When an adlayer of CH3C on Si-terminated ZrSi2(021) (axes c < a < b) (0.92 nm² cell) is calculated with optB88-vdW//rev-vdW-DF2 (remark: not checked against measurements; lies above a mixture of thinner and denser layers in rev-vdW-DF2), the mean formation energy per adsorbate at 7.6 per nm², against CH₄(g) and H₂(g) is 2.09 eV. We ran LAK on r2SCAN geometries on an O atom (bonded to 3 In; 2.68 Å from the defect) at an O vacancy (charge +2; the missing O was bonded to 3 In; nearest metals In at 2.2 Å, In at 2.3 Å, In at 2.3 Å, In at 3.6 Å and In at 3.6 Å) in In-Ga-O in the amorphous phase (In:Ga at. ratio 3:1) (remark: such values missed their lab check; a learned potential made the glass) and found that its ¹⁷O C_Q is 5.38 MHz. We ran HSE06 on a Li atom occupying a Zn lattice site in monoclinic InGaZnO₄ (IGZO) (#10) (Ga and Zn ordered in rows, charge 0, spin 1/2, about C1 symmetry, nucleus: Li with 4 O at 1.95 to 2.03 Å, part of the defect, 2.03 Å from the atom with the most spin) and found that its isotropic hyperfine constant a(⁷Li) is -2.91 MHz, its b(⁷Li) in A∥ = a + 2b is 2.53 MHz, its e²qQ/h for ⁷Li is -0.13 MHz, its integrated spin magnetization in the atom's Voronoi volume is -0.005 electrons and its local p-channel spin population (PAW-sphere projection) is -0.001 electrons. When the reaction TiBr4* → TiBr3* + Br* on Si-terminated TiSi(210) (axes b < c < a) is calculated with rev-vdW-DF2 (remark: this method puts whole depositions too far uphill), the surface reaction energy ΔE, each adsorbate in its own cell is -0.24 eV. When a Cl atom (in Cl5Si2; bonded to Si; one of 5 alike) of the adsorbed product of the step O-H* + Si2Cl6 → O-Si(SiCl3)Cl2* + HCl (SiCl3 = trichlorosilyl) on am-SiO₂ with a surface OH concentration of 4.1 per nm² (θ = 0.69 nm⁻²) is calculated with HSE06 ΔSCF on r2SCAN+rVV10 geometries (remark: its lab check passed, but had no case like this; one small patch, and a learned potential made the glass; the surface is metastable, as it has a lower form; the product may have lower forms), the Cl 2p3/2 BE (vs. E_vac of the adsorbate-free surface, one-point calibration to experiment) is 205.84 eV. We ran r2SCAN on an extra Mo atom in amorphous Ru50Ti50 (relaxed from the largest voids, mean over sites) (remark: not checked against measurements; a learned potential made the glass; the glass settled further at some sites) and found that its solution energy with bulk molybdenum as the reference state is 0.57 eV. We ran r2SCAN-D4//ωB97X-D3(BJ) on the gas-phase dissociative ionization e⁻ + HNEt2 → NEt2 + H⁺ + 2 e⁻ (parent molecule: diethylamine) and found that its reaction threshold energy from thermochemistry at 0 K is 17.31 eV. When the hcp Ru (112̄1)[11̄00] symmetrical tilt grain boundary containing Co (sitting substitutionally on Ru positions, solute excess counted as 4.77 solute atoms per nm²) is calculated with r2SCAN, the minimum Co-Ru distance is 2.45 Å, the Bader charge of the Co solute is 0.26 e and the change in grain boundary normal expansion with respect to the clean boundary is -0.09 Å.